First-principles data

| Crystal | Symmetry | System | Method | Remark | Result |
|---|---|---|---|---|---|
| monoclinic Ru$_{2}$GeSi | P2$_{1}$ | (1 0 0) surface, film thickness 4.8 Å | GGA-PBE | - | E$_{vac}$ − E$_{F}$ 4.61 eV |
| monoclinic ScB$_{2}$N$_{3}$ | C2/m | (1 0 0) surface, film thickness 15.9 Å | GGA-PBE | - | average nearest-neighbor distance 1.583 Å; separation of the film's two opposite outermost atomic planes 14.43 Å; shortest interatomic distance 1.434 Å |
| CdI2-type magnesium iodide | P$\bar{3}$m1 | free-standing 2D crystal, 2 ML | HSE06@PBE | - | electron affinity (EA) 2.41 eV |
| rhombohedral Ca$_{2}$Mg$_{3}$Si | R$\bar{3}$m | substitutional aluminum on the silicon site ($\mathrm{Al_{Si}}$), site fraction 1/4 | GGA-PBE | - | substitution energy 0.04 eV |
| TiNi3Al2 | P-3m1 | (11-20) surface, 6.1 Å film | MEAM (force field) | - | surface energy 1.90 J/m² |
| monoclinic GeHf$_{2}$N$_{4}$ | P2$_{1}$/m | - | GGA-PBEsol | - | effective mass of electrons 0.44 m₀ |
| monoclinic Sn$_{2}$Pb$_{5}$Si | Pm | - | GGA-PBE | - | formation energy 0.28 eV/atom |
| germanium dioxide (GeO$_{2}$) | - | (001)-oriented film, ca. 7 Å thick | GGA-PBE | - | electron affinity (EA) 6.60 eV |
| tetragonal VCoSi | I$\bar{4}$m2 | substitutional nickel on the cobalt site ($\mathrm{Ni_{Co}}$), ε$_{biaxial}$ = -1%, strain plane (001) in the ordered-cell basis, Ni doping level 25% | GGA-PBE | - | computed largest energy gap near the Fermi level 0.612 eV; computed ε(lowest unoccupied) − ε(highest occupied) 0.000 eV |
| t-hafnium oxide | - | (1 0 0) surface, film thickness 7.1 Å | GGA-PBEsol | - | surface energy 1.15 J/m² |
| TaS2 | - | sheet | r²SCAN | - | electronic DOS in a window of about ±0.4 eV centered on the Fermi energy 0.447 states/eV per atom |
| ZrTiN2 | R-3m | (11-20) surface, 4.7 Å film | optB88-vdW | doubtful | electronic DOS in a window of about ±0.2 eV centered on the Fermi energy 0.573 states/eV per atom |
| monoclinic PtNiGeSi | P2$_{1}$/m | (0 1 0) surface, film thickness 5.4 Å | GGA-PBE | - | average nearest-neighbor distance 2.328 Å; separation of the film's two opposite outermost atomic planes 3.709 Å; shortest interatomic distance 2.239 Å |
| trigonal SSeTeZn$_3$ | P3m1 | - | PBE0@PBE | - | computed min. direct gap 1.858 eV |
| hexagonal MoRu | P$\bar{6}$m2 | (11$\bar{2}$0) surface, film thickness 9.6 Å | PW91 | - | electronic DOS in a window of about ±0.2 eV centered on the Fermi energy 1.028 states/eV per atom |
| triclinic Hg$_{2}$Mg$_{3}$Zn$_{3}$S$_{4}$Se$_{4}$ | P1 | - | PBEsol+D3(BJ) | - | computed band-gap energy 1.03 eV |
| CdHg2S3 | P3m1 | Li substituting for Cd, 1 in 4 | GGA-PBEsol | doubtful: it includes the strain energy of another functional's geometry | substitution energy -0.16 eV |
| rhombohedral Mg$_{4}$SiGe | R$\bar{3}$m | (11$\bar{2}$0) surface, film thickness 9.0 Å | HSE06@PBE | - | computed band-gap energy 0.89 eV |
| orthorhombic In$_{2}$GaAlSb$_{3}$As | Pmm2 | - | DFT-LDA | - | mean separation ⟨d⟩ between arsenic and its 4 closest neighbors 2.570 Å |
| trigonal Mo$_{2}$S$_{3}$Se | P3m1 | neutral sulfur-on-molybdenum antisite defect ($\mathrm{S_{Mo}}$) (next to 6 S), relative to the pure elements, supercell of 24 atoms | revTPSS | doubtful: it includes the strain energy of another functional's geometry | defect formation enthalpy ΔH$_{f}$ 6.56 eV |
| ScGaAl2N4 | Pm | neutral N vacancy (next to 1 Al, 1 Ga and 2 Sc), under +3% of biaxial strain in the (010) plane ({11-20} on the underlying hexagonal axes), 32-atom cell | HSE06+D3(BJ)-ATM | - | computed largest energy gap near the Fermi level 1.399 eV; computed ε(lowest unoccupied) − ε(highest occupied) 1.091 eV; net magnetic moment of the simulation cell (spin only) 1 μ_B; highest spin moment of any atom 0.081 μ_B |
| tetragonal NbTiO$_{4}$ | P4/mmm | - | GGA-PBEsol | - | highest spin moment of any atom 0.376 μ_B |
| monoclinic Li$_{10}$PNCl$_{4}$ | Pm | - | MACE-MPA-0 (machine-learned potential) | - | average volume per atom 16.3 Å^3/atom |
| hexagonal PbZnTe$_{2}$ | P6$_{3}$mc | free-standing 2D crystal, 3 ML | HSE | - | computed band-gap energy 1.01 eV |
| rock-salt lead selenide | - | neutral interstitial fluorine atom ($\mathrm{F_{i}}$), Se-rich limit, 32-atom supercell | WC | doubtful: it includes the strain energy of another functional's geometry | defect formation enthalpy ΔH$_{f}$ -1.86 eV |
| orthorhombic ScGaO$_{3}$ | Pnma | (0 0 1) surface, film thickness 7.5 Å | DFT-LDA | - | E$_{vac}$ − E$_{VBM}$ 6.92 eV |
| Ag | - | (001) film, about 12 Å thick | DFT-LDA | - | lattice parameter along the a axis 2.829 Å; average nearest-neighbor distance 2.811 Å; separation of the outermost nuclei along the surface normal 9.951 Å |
| trigonal CaAl$_{2}$Si$_{2}$ | P$\bar{3}$m1 | substitutional gallium on the aluminum site ($\mathrm{Ga_{Al}}$), doped with 25% gallium | PBE+D3 | - | electronic DOS in a window of about ±0.4 eV centered on the Fermi energy 0.145 states/eV per atom |
| tetragonal Ba$_{2}$Pb$_{2}$ZrNb$_{3}$O$_{12}$ | I4mm | - | RPBE | - | electronic DOS in a window of about ±0.4 eV centered on the Fermi energy 0.276 states/eV per atom |
| aluminum nitride (AlN) | - | (110)-oriented film, ~11 Å thick, outermost Al replaced by Sc | GGA-PBE | - | electron affinity (EA) 1.72 eV |
| Be2MnCo | Fm-3m | Ni substituting for Co, 1 in 8 | GGA-PBEsol | - | substitution energy -0.29 eV |
| Zr2S2SeTe | Pm | sheet, 2 layers | PBE+D3(BJ) | doubtful | E$_{vac}$ − E$_{F}$ 4.92 eV |